With GGA-PBEsol, we obtain for the solute element Co at the (111)-oriented free surface of Rh [Fm-3m] (unreconstructed vicinal (332) surface, close-packed B-type steps (triangular microfacet), terrace width 12.3 Å, one Co per 8.0 Å of step length, relative to Co substituting for a surface Rh atom at the terrace center) (remark: not checked against measurements) a site energy for substitution of a step-edge Rh atom of -0.14 eV, an E_site (solute replacing top-layer Rh at the step foot) of 0.06 eV, a site energy E_site as an adatom attached to the step edge (bulk reference for the extra host Rh atom) of 0.33 eV and a relative energy of the adatom-on-terrace configuration (additional Rh atom taken at the bulk energy per atom) of 1.10 eV. With r²SCAN (VASP), we obtain for S_Si at the ISF on the (111) plane in CSi [F-43m] (q = 0, with respect to the same defect in the bulk) (remark: not checked against measurements; a lower structure may be missing) a relative energy of the site with local hexagonal stacking 0.3 Å from the fault midplane on the cation-face side of 0.060 eV, a relative defect energy ΔE at a hexagonal (h) site 2.2 Å from the fault mid-plane towards the anion-polar face of 0.123 eV, a site energy at 2.8 Å from the fault center toward the cation face (cubic stacking) of 0.087 eV, a segregation energy E_seg (negative if favorable) in locally cubic stacking, 4.7 Å from the fault center on the anion-face side of 0.028 eV and a segregation energy E_seg (negative if favorable) in locally cubic stacking, 12.3 Å from the fault center on the anion-face side of 0.001 eV. Calculations on the solute element Co at the (100)-oriented free surface of Cu [Fm-3m] (one Co solute per 7.6 Å of ledge, unreconstructed vicinal (9 -1 1) face with ledges along [011] and terraces 11.4 Å across, energy zero taken as Co embedded mid-terrace in the top layer, replacing one Cu) with RPBE on rescaled PBEsol geometries (remark: not checked against measurements) yield a site energy for substitution of a step-edge Cu atom of 0.10 eV, an E_site (solute replacing top-layer Cu at the step foot) of -0.09 eV and a relative energy of the adatom-on-terrace configuration (additional Cu atom taken at the bulk energy per atom) of 0.92 eV. With r²SCAN (VASP), we obtain for interstitial lithium at an intrinsic stacking fault on the (111) plane of AlP [F-43m] (charge q = +1, vs. its ground-state bulk site on the polar fault's lower-energy side) (remark: not checked against measurements; uncertain by about 0.005 eV from the potential step across the fault) an E_site (10.7 Å from the fault midplane toward the cation face, neighbors: 4 Al + 6 P) of 0.421 eV, an E_site (10.7 Å from the fault midplane toward the anion face, neighbors: 4 P) of 0.069 eV and a site energy E_site for a position adjacent to 4 Al and 6 P, offset 11.5 Å from the middle of the fault toward the anion-polar face of 0.491 eV. Calculations on substitutional N solute on the P site at a coherent (111) twin boundary in GaP [F-43m] (rotational twin, 0 charge state, energy at its bulk site set to zero) with HSE06 on r²SCAN geometries (VASP) (remark: not checked against measurements) yield a relative energy of the site with local hexagonal stacking 1.2 Å from the fault midplane on the cation-face side of 0.005 eV, a segregation energy E_seg (negative if favorable) in locally cubic stacking, 2.0 Å from the fault center on the anion-face side of 0.015 eV and a segregation energy E_seg (negative if favorable) in locally cubic stacking, 5.1 Å from the fault center on the anion-face side of 0.001 eV. Calculations on substitutional La solute on the Ag site at a coherent (111) twin boundary in Ag [Fm-3m] (vs. its position in the bulk host) with r²SCAN (VASP) (remark: not checked against measurements) yield a site energy ΔE in a hexagonal (ABA) stacking environment, 0.0 Å from the central plane of the planar defect of -0.023 eV, a site energy at 2.4 Å from the fault center (cubic stacking) of -0.024 eV and a site energy at 4.8 Å from the fault center (cubic stacking) of 0.002 eV. With PBEsol on rescaled r²SCAN geometries (VASP), we obtain for interstitial hydrogen at an intrinsic stacking fault on the (111) plane of C [Fd-3m] (q = +1, with respect to the lowest-energy site in the bulk) (remark: not checked against measurements; a relaxation didn't converge) a site energy at 1.0 Å from the fault center with 2 C neighbors of -0.185 eV.